First-principles data

Ga$_2$Al$_2$N$_3$P (Cmm2), neutral P-on-N antisite (site 2 of 2), supercell size: 32 atoms, reference: pure elements by PET-OMat-S+D3(BJ) (machine-learned potential) → E$_{form}$ 1.3 eV
Ti7Ni3 (P63mc), (10-10) surface, 13.5 Å film by DFT (r2SCAN) → mean nearest-neighbour (NN) spacing 2.414 Å, z$_{max}$ − z$_{min}$ of the slab's atomic positions 12.65 Å, shortest interatomic distance 2.313 Å
Mo$_3$S$_2$SeTe$_3$ (Cm), sheet, 2L by HISS (remark: doubtful) → EA 4.8 eV
La$_3$PbC (R$\bar{3}$m), substitutional In impurity at the Pb site, 1-in-7 replacement by r2SCAN+SOC → DOS near E$_F$ (about ±0.4 eV) 0.491 states/eV per atom
Au$_9$Ag$_2$Sn (P4/mmm), neutral missing Ag atom, 24-atom supercell by DFT (r2SCAN) → average outward relaxation of the first-neighbor shell around the defect -0.048 Å, maximum host-atom displacement Δr$_{max}$ 0.076 Å
double perovskite Ca$_2$CoTeO$_6$, neutral missing O atom (site 3 of 3), 40-atom supercell by PBEsol+DMFT → largest local d moment surviving at long times in the paramagnet 2.908 μ_B, maximum equal-time d-shell moment 2.933 μ_B
Hg$_2$Zn$_2$S$_3$Te (Pm), substitutional Sb impurity at the S site (site 3 of 6), 1-in-12 replacement by DFT-LDA (remark: doubtful: it includes the strain energy of another functional's geometry) → ΔE$_{sub}$ 1.5 eV
CsMgBi (P4/nmm) by PET-MAD-S 1.6 (machine-learned potential) → C$_{44}$ 8.51 GPa, Poisson's ratio (Voigt–Reuss–Hill average) 0.228, longitudinal sound velocity v$_l$ (polycrystalline) 2.531 km s⁻¹, S-wave velocity of the polycrystalline material 1.503 km s⁻¹, Debye temperature Θ$_D$ from the average sound velocity 146.9 K
Li$_2$CeN$_2$ (P$\bar{3}$m1), (10$\bar{1}$1) slab, 10.7 Å thick film by LAK → IP 3.4 eV
InAl$_3$PAs$_3$ (P3m1), neutral H at an interstitial site, 48-atom supercell by HISS → calculated largest energy gap near the Fermi level 0.851 eV, calculated electronic gap between occupied and empty levels 0.815 eV, net magnetic moment of the simulation cell (spin only) 1 μ_B, largest local magnetic moment (spin contribution) 0.080 μ_B
Hf$_3$TaSe$_8$ (P2/m) by MS-B86bl → DOS near E$_F$ (about ±0.4 eV) 0.276 states/eV per atom
Ta5Nb2C7 (R-3m), V substituting for Ta (site 2 of 3), 20% V by TM → DOS near E$_F$ (about ±0.4 eV) 0.362 states/eV per atom
BiNO$_4$ (Aem2), sheet, 1 ML by DFT-LDA → EA 5.7 eV
Ti$_3$CrC$_4$ (R$\bar{3}$m), substitutional Ta impurity at the Ti site (site 2 of 2), 1-in-12 replacement by DFT (PBEsol) (remark: doubtful: the cells may differ in a second way, such as a distortion that only some of them made, so their differences needn't come from the stated change) → ΔE$_{sub}$ 0.0 eV
MgCd$_3$S$_3$Se (P3m1), (11$\bar{2}$0) slab, 10.4 Å thick film by DFT (r2SCAN) → IP 6.2 eV
HgGa$_2$S$_2$Se$_2$ (C2) by DFT (PBEsol) → Voigt–Reuss–Hill shear modulus 21.64 GPa, Young's modulus (Voigt–Reuss–Hill average) 54.77 GPa, Poisson's ratio (Voigt–Reuss–Hill average) 0.266
IrF$_3$ (iridium trifluoride) (R$\bar{3}$c), (10$\bar{1}$0) slab, 7.1 Å thick film by r2SCAN+rVV10 → IP 6.3 eV
n = 2 Ruddlesden–Popper Sr$_3$Ti$_2$O$_7$, substitutional Re impurity at the Sr site (9-fold site), 1-in-12 replacement by hybrid DFT (HSE06) (remark: doubtful: two programs disagree under PBEsol) → largest local magnetic moment (spin contribution) 0.488 μ_B
PdAu$_{12}$Ag$_3$ (P4/mmm), neutral missing Au atom (site 5 of 5), 32-atom supercell by DFT (r2SCAN) → DOS near E$_F$ (about ±0.4 eV) 0.291 states/eV per atom
Ni$_2$HfGe$_2$ (I4/mmm) by TASK → DOS near E$_F$ (about ±0.2 eV) 0.486 states/eV per atom
In6P3As2Sb (P1), neutral Sb-on-P antisite (site 3 of 3), 36-atom cell, from the pure elements by hybrid DFT (HSE06) (remark: doubtful: it includes the strain energy of another functional's geometry) → E$_{form}$ 0.3 eV
BaPd$_4$B (Pnma), (001) slab, 11.9 Å thick film by r2SCAN+SOC (remark: doubtful: it includes the strain energy of another functional's geometry) → γ$_{surf}$ 1.0 J m-2
Sc$_2$SbSe (Pnma), (100) slab, 13.5 Å thick film by DFT (PBEsol) → γ$_{surf}$ 1.3 J m-2
IrSb$_2$ (P2$_1$/c), (001) slab, 6.1 Å thick film by DFT (PBEsol) → γ$_{surf}$ 0.9 J m-2